Calculated properties

We ran HSE06 on r²SCAN geometries on an H atom (neighbours Zn at 1.81 Å (which has 4 O), In at 1.89 Å (5 O); nearest O at 2.72 and 2.76 Å) at an O vacancy holding one H (charge +1; as H on metal; the missing O was bonded to 2 In, 1 Ga and 1 Zn; nearest metals In at 2.1 Å, Zn at 2.2 Å, Ga at 2.2 Å, In at 2.8 Å and Ga at 3.3 Å) in amorphous InGaZnO4 quenched at 3 K/ps (remark: such values missed their lab check, which had only other elements; a learned potential made the glass; includes a lasting rearrangement of the glass) and found that its C_Q (e²qQ/h) of ²H is 0.056 MHz and its EFG tensor asymmetry is 0.21.